[PBEsol] Co₂RhNi₃Mg₆ (Immm, no. 71) (remark: without LO-TO splitting): highest-frequency Γ mode without LO–TO splitting = 344 cm-1
[PBEsol] Rh₄IrAl₅ (P4/mmm, no. 123) (remark: without LO-TO splitting): highest-frequency Γ mode without LO–TO splitting = 419 cm-1
[PBEsol] MgSc₂Se₂Te₂ (P1, no. 1), lattice fixed to that of MgGa₂Se₂Te₂ (remark: without LO-TO splitting): highest-frequency Γ mode without LO–TO splitting = 310 cm-1
[PBEsol] TaVPt6 (Cmmm), +0.8% biaxial strain in the (001) plane (remark: without LO-TO splitting): highest-frequency Γ mode without LO–TO splitting = 192 cm-1